Zr monomer on Al(110) by r2SCAN+rVV10 (remark: the adatom is metastable, as it's lower once it enters or rearranges the surface) -> shortest distance to an Al atom at the most stable adsorption site 2.74 Å, adatom z coordinate at its ground-state site, with the clean surface's topmost atom at z = 0 1.44 Å, Bader charge at the preferred adsorption site 0.58 e, magnitude of the adatom's Hirshfeld magnetic moment (spin only) at the lowest-energy site 0.00 Bohr magnetons